Calculated properties

compound & symmetry & case & measured & functional & remark & result \\
\hline
β′-Ni₂TiAl & - & - & band gap 0 eV (Heusler, a metal, no gap) & r2SCAN & - & computed band gap 0.00 eV \\
Lu24YCu23O72 & P-1 & - & - & r2SCAN+U & - & theoretical density 8.70 g/cm3; decomposition energy (negative if stable) 91 meV/atom \\
orthorhombic Cu₁₆Mg₇CrSn₈Te₃₂ & I222 & - & - & r2SCAN+rVV10 & the magnetic order is undecided & total magnetic moment per atom 0.06 μ_B/atom \\
perovskite YGaO3 & Pnma & interstitial Cu & - & r2SCAN, against HSE06's band edges & - & donor level below the CBM 0.66 eV; depth of the defect's deepest level from the nearer band edge 2.02 eV; acceptor ionization energy 5.46 eV \\